{"compound": "LaRu2P2", "space_group": "I4/mmm", "system": "+2.4% biaxial strain in the (110) plane, other dimensions held", "method": "r2SCAN", "density of states N(E) averaged over approximately EF ± 0.2 eV [states/eV per atom]": 0.544, "elastic strain energy [meV/atom]": 18.38, "half-trace of the in-plane stress tensor (compression negative) [GPa]": 6.712}
{"compound": "ZrSeTe", "system": "atomically thin sheet, -1% biaxial strain in its plane", "method": "MS2", "work function Φ [eV]": 4.98}
{"compound": "InGaPAs", "space_group": "P3m1", "method": "r2SCAN+D3(BJ)", "theoretical band gap [eV]": 0.57}
{"compound": "PtIr2NiSi4", "space_group": "Pm", "method": "PBE", "density of states N(E) averaged over approximately EF ± 0.2 eV [states/eV per atom]": 0.172}
{"compound": "TiTa2Co9", "space_group": "P4/mmm, tetragonal", "system": "at 2.5 GPa", "method": "PBEsol", "density of states N(E) averaged over approximately EF ± 0.4 eV [states/eV per atom]": 1.131}
{"compound": "CrTiCN", "space_group": "Cm, monoclinic", "method": "revPBE", "density of states N(E) averaged over approximately EF ± 0.4 eV [states/eV per atom]": 0.328, "maximum local spin moment [Bohr magnetons]": 1.782}
{"compound": "gray antimony (Sb)", "system": "+1.5% biaxial strain in the (11-20) plane", "method": "PBEsol", "remark": "doubtful", "elastic strain energy [meV/atom]": 2.722}
{"compound": "CsLuMn2O6", "space_group": "P-6m2, hexagonal", "method": "SCAN", "magnetization M [Bohr magnetons per atom]": 0.60}
{"compound": "GdCo2Si2", "space_group": "I4/mmm, tetragonal", "system": "-1.2% uniaxial strain along [001]", "method": "PBE", "density of states N(E) averaged over approximately EF ± 0.2 eV [states/eV per atom]": 0.657, "spin polarization near EF [%]": 12.38, "maximum local spin moment [Bohr magnetons]": 6.795, "elastic strain energy [meV/atom]": 1.202, "tension-positive uniaxial stress [GPa]": -2.018}
{"compound": "In3N2Sb", "space_group": "Imm2", "method": "MACE-MPA-0 (machine-learned potential)", "bulk modulus B0 [GPa]": 79}
{"compound": "2H-silver indium oxide", "space_group": "P6_3/mmc, hexagonal", "system": "-1% biaxial strain in the (0001) plane", "method": "PBE", "elastic strain energy [meV/atom]": 1.873, "half-trace of the in-plane stress tensor (compression negative) [GPa]": -1.897}
{"compound": "Y3Sc4N7", "space_group": "R-3m, rhombohedral", "system": "R-3m order with 14% unlike pairs", "method": "r2SCAN", "volume [Å³ per atom]": 12.8}
{"compound": "InSc3O6", "space_group": "Cm, monoclinic", "method": "PBEsol", "volume [Å³ per atom]": 12.2}
{"compound": "CoPtAl2", "space_group": "Imm2, orthorhombic", "method": "PBEsol", "remark": "doubtful: it includes the strain energy of another functional's geometry", "formation energy from the elements [eV atom⁻¹]": -0.74}
{"compound": "platinum diselenide", "system": "atomically thin sheet, +2.4% uniaxial strain in its plane, at right angles to a shortest lattice vector, other dimensions held", "method": "HSE06", "VBM depth below vacuum [eV]": 6.20}
{"compound": "WPtSe4", "space_group": "P3m1, trigonal", "system": "on the lattice of WSnSe4", "method": "rev-vdW-DF2", "density of states N(E) averaged over approximately EF ± 0.2 eV [states/eV per atom]": 0.202}
{"compound": "Li2TaNbO6", "space_group": "R-3, rhombohedral", "system": "-3.6% uniaxial strain along [0001]", "method": "PBEsol", "volume [Å³ per atom]": 10.4}
{"compound": "WC-type molybdenum phosphide", "system": "-2.4% biaxial strain in the (0001) plane", "method": "PBE", "density of states N(E) averaged over approximately EF ± 0.2 eV [states/eV per atom]": 0.363, "mean magnitude of the group velocity on the Fermi surface [10⁵ m/s]": 6.585, "elastic strain energy [meV/atom]": 20.71, "half-trace of the in-plane stress tensor (compression negative) [GPa]": -9.560}
{"compound": "NbW", "space_group": "I4_1/amd, tetragonal", "method": "PBE", "density of states at the Fermi energy [states/eV per atom]": 0.667}
{"compound": "InGa2Sb3", "space_group": "P6_3mc, hexagonal", "method": "PBEsol", "formation energy from the elements [eV atom⁻¹]": -0.07}
{"compound": "Ga2SeS", "space_group": "P-3m1, trigonal", "system": "P-3m1 order with 0% unlike pairs", "method": "PBE+D3(BJ)", "theoretical band gap [eV]": 1.17}
{"compound": "zinc blende gallium phosphide", "space_group": "F-43m, cubic", "system": "on the lattice of AlP", "method": "GW (G₀W₀@PBE)", "theoretical minimum vertical band gap [eV]": 2.590, "experiment": "unstrained GaP (zincblende, F-43m): smallest direct gap = 2.78 eV (300 K)"}
{"compound": "La2Ru3Fe3Si4", "space_group": "P2/m, monoclinic", "method": "PBE", "formation energy from the elements [eV atom⁻¹]": -0.54}
{"compound": "A15 trivanadium silicide", "system": "+1.5% biaxial strain in the (001) plane", "method": "PBE", "remark": "doubtful: the average over energy may be far from the value at the Fermi level itself, and can even change the other way", "density of states N(E) averaged over approximately EF ± 0.2 eV [states/eV per atom]": 1.401}
{"compound": "copper(I) oxide", "space_group": "Pn-3m, cubic", "system": "+0.75% biaxial strain in the (001) plane", "method": "rigid-ion Morse (force field)", "elastic strain energy [meV/atom]": -0.118, "half-trace of the in-plane stress tensor (compression negative) [GPa]": -0.197}
{"compound": "MgAlSi", "space_group": "P4/nmm, tetragonal", "system": "on the lattice of NaAlSi", "method": "r2SCAN", "density of states N(E) averaged over approximately EF ± 0.2 eV [states/eV per atom]": 0.361}
{"compound": "Pb4Te3S", "space_group": "Cmmm, orthorhombic", "system": "on the lattice of In4Te3S", "method": "PBE", "average nearest-neighbor distance [Å]": 3.096, "mean first-shell distance ⟨R⟩ for the Pb site [Å]": 3.412}
{"compound": "CaTi2O5", "space_group": "Pmmn, orthorhombic", "system": "at 5 GPa", "method": "GFN1-xTB (tight binding)", "remark": "doubtful: it relaxed to a cell whose proportions differ from the given one's by over 8%", "CBM effective mass [m₀]": 1.67}
{"compound": "rock-salt AgBr", "space_group": "Fm-3m", "method": "r2SCAN", "bulk modulus B0 [GPa]": 46, "experiment": "bulk modulus = 40.7 GPa (298 K, adiabatic)"}
{"compound": "AlBN2", "space_group": "P3m1, trigonal", "system": "-4.5% biaxial strain in the (0001) plane, other dimensions held", "method": "PBEsol", "remark": "without LO-TO splitting", "highest-frequency Γ mode without LO–TO splitting [1/cm]": 1074}
{"compound": "ReFeB8", "space_group": "C2/m, monoclinic", "method": "r2SCAN", "density of states N(E) averaged over approximately EF ± 0.2 eV [states/eV per atom]": 0.217}
{"compound": "ReMoO6", "space_group": "P4/mmm, tetragonal", "method": "r2SCAN+rVV10", "remark": "doubtful", "density of states N(E) averaged over approximately EF ± 0.4 eV [states/eV per atom]": 0.148}